Computed values

A hydrogen–scandium defect pair (H_i–Sc_Zr) in monoclinic ZrO2 in P21/c, #14 was studied in HSE, where its metastable transition level above valence band (-1/-2) equals 3.29 eV and its metastable transition level below conduction band (-1/-2) equals 1.91 eV.

Within r²SCAN, a hydrogen–vacancy defect pair (H_i–v_O) in m-HfO2 is found to have a metastable transition level above valence band (+3/+2) of 2.75 eV.

Within HSE, a hafnium–fluorine defect pair (Hf_Al–F_O) in theta-Al2O3 is found to have a metastable transition level above valence band (+2/+1) of 4.90 eV, a metastable transition level below conduction band (+2/+1) of 1.67 eV, a metastable transition level above valence band (+1/0) of 4.77 eV and a metastable transition level below conduction band (+1/0) of 1.80 eV.

Within r²SCAN, Al on Zn's site next to Al on Zn's site in zinc-blende ZnS in F-43m is found to have a metastable transition level above valence band (+2/+1) of 2.71 eV and a metastable transition level above valence band (+1/0) of 2.33 eV.